Computed values

crystal	case	functional	F-Hf distance at the transition state (a bond that the reaction forms) [Å]	C-O distance at the transition state (a bond that the reaction forms) [Å]	C-F distance at the transition state (a bond that the reaction breaks) [Å]	lower bound on the transition state's imaginary frequency [cm-1]
HfO₂(-111) (monoclinic phase, bare surface)	ligand transfer O* + CF4 → O-CF3* + F*, which hands F to a top Hf atom (originally bonded to 6 O), 1.31 nm² cell	r2SCAN+rVV10	2.08	2.02	1.88	360